Simulation summary

Crystal; System; Functional; Remark; Reverse activation barrier from the separately adsorbed products [eV]
reaction N2H4* + Cl* → NH2NH* + HCl* on Ir(111) precovered with 7.8 Cl per nm²; lateral cell area: 1.03 nm²; rev-vdW-DF2; "this method missed its lab check on clean surfaces' barriers; the barrier may be too high, as the path starts above the reactants' lowest state; the layer rearranges into a higher form than its reference, and a lower one may exist; the search may have missed a lower arrangement of the layer"; 0.30
CCHCH2CCCHCHC(a) → CCH2CHC(a) + CCHCHC(a) on oxygen-precovered rhodium (211) at 5.6 O nm⁻²; lateral cell area: 1.07 nm²; r2SCAN+rVV10//rev-vdW-DF2; "the same calculation in rev-vdW-DF2 missed its lab check on clean surfaces' barriers; the layer rearranges into a higher form than its reference, and a lower one may exist; the barrier may be too high, as the path starts above the reactants' lowest state; the saddle has no imaginary mode on a rigid slab; the surface itself rearranges; the search may have missed a lower arrangement of the layer; the slab's lower magnetic state isn't used"; 1.70